Computed values

formula & method & remark & result \\
\hline
Fm-3m RbF(100) on I4mm BaSrTi2O6(110) [perovskite (100)] & r2SCAN+rVV10 with HSE06 band edges & - & valence band offset (RbF relative to BaSrTi2O6) -2.63 eV; conduction band offset (RbF relative to BaSrTi2O6) 1.80 eV \\
β-AlGaO3/β-Ga2O3 on β-Ga2O3(−201) & a dielectric-dependent hybrid + spin-orbit coupling & this method failed a lab check: barrier for holes & valence band offset (β-AlGaO3 relative to β-Ga2O3) -0.154 eV \\
CoAsS (010) [Pca21]/Ga2AsP (001) [P-4m2] [zincblende (100)] heterojunction & r2SCAN+rVV10 with HSE06 band edges & - & valence band offset (CoAsS relative to Ga2AsP) -0.50 eV; conduction band offset (CoAsS relative to Ga2AsP) -0.48 eV \\
KrF2 (101) [I4/mmm] on top of ZnSe (110) [F-43m] & r2SCAN+rVV10 & - & work of interfacial separation 1.68 J m-2; shortest interfacial contact distance 1.85 Å; interface dipole (ID) 1.68 eV \\
GaP (110) [F-43m]/AlP (110) [F-43m] heterojunction & DFT-HSE06 & this method missed its lab check & conduction band offset (GaP relative to AlP) 0.54 eV \\
junction between LaAlO3 and SrGeO3, strained to LaAlO3 (001) & a dielectric-dependent hybrid + spin-orbit coupling & - & valence band offset (LaAlO3 relative to SrGeO3) 0.058 eV; calculated bandgap of LaAlO3 5.680 eV; calculated bandgap of SrGeO3 2.620 eV \\
AlN (10-10) [P63mc]/CsBr (100) [Pm-3m] heterojunction & r2SCAN+rVV10 with HSE06 band edges & - & valence band offset (AlN relative to CsBr) 0.33 eV; conduction band offset (AlN relative to CsBr) 0.41 eV \\
junction between Sr0.5Pb0.5Zr0.5Hf0.5O3 and CaZr0.75Sn0.25O3, strained to Sr0.5Pb0.5Zr0.5Hf0.5O3 (001) & a dielectric-dependent hybrid + spin-orbit coupling & this method failed a lab check: barrier for electrons & conduction band offset (CaZr0.75Sn0.25O3 relative to Sr0.5Pb0.5Zr0.5Hf0.5O3) 0.558 eV \\
Ce(111) on AlN(11−20) (wurtzite structure) & r2SCAN+rVV10 with HSE06 band edges & - & φBn 2.61 eV \\
BaNb4O6 (100) [P4/mmm] on top of ScAlN2 (110) [Pmc21] [wurtzite (10-10)] & r2SCAN+rVV10 & - & shortest interfacial contact distance 1.83 Å; interface dipole (ID) 0.92 eV \\
TaB (111) [Cmcm] on top of Tb (10-10) [P63/mmc] & r2SCAN+rVV10 & - & work of interfacial separation 3.34 J m-2; shortest interfacial contact distance 2.67 Å; contact potential difference Φ(TaB) − Φ(Tb) 0.99 eV \\
amorphous Ta0.9Sc0.1O2.4–single-layer WS2 interface & DFT-r2SCAN & a learned potential made the glass; this method failed its lab check & volumetric mass density of the gate dielectric 6.589 g/cc; ε_inf (insulator) 3.896 \\
Fddd TiSi2(001) on P4/mmm MnPd(110) & r2SCAN+rVV10 & - & work of interfacial separation 3.13 J m-2; shortest interfacial contact distance 2.36 Å; contact potential difference Φ(TiSi2) − Φ(MnPd) -0.46 eV \\
Pnma Sr2Sn(001) on F-43m GaP(100) & r2SCAN+rVV10 with HSE06 band edges & - & valence band offset (Sr2Sn relative to GaP) 1.02 eV; conduction band offset (Sr2Sn relative to GaP) -0.67 eV \\
AgInTe2 (110) [I-42d] on top of YF3 (111) [Pnma] & r2SCAN+rVV10 & - & work of interfacial separation 0.48 J m-2; shortest interfacial contact distance 2.22 Å; interface dipole (ID) 0.57 eV \\
NbPd3 (112) [I4/mmm] on top of ScAlN2 (010) [Pmc21] [wurtzite (10-10)] & r2SCAN+rVV10 & this method failed a lab check: work of separation & work of interfacial separation 2.89 J m-2 \\